Simulation summary

At the LAK on r2SCAN geometries level, an O atom (bonded to 1 In, 1 Ga and 2 Zn; 3.33 Å from the defect) at interstitial H (charge -1; as a hydroxyl; nearest metals Ga at 2.6 Å, Ga at 2.7 Å, Zn at 2.8 Å, In at 2.9 Å and In at 3.0 Å) in low-density a-InGaZnO4 (ρ = 5.53 g/cm³) (remark: such values missed their lab check; a learned potential made the glass; metals trap two of the electrons, and in HSE06 such forms are almost never as stable as charge +1; includes a lasting rearrangement of the glass; the sign means little, as η is near 1) shows a ¹⁷O quadrupole coupling constant (C_Q) of 2.34 MHz.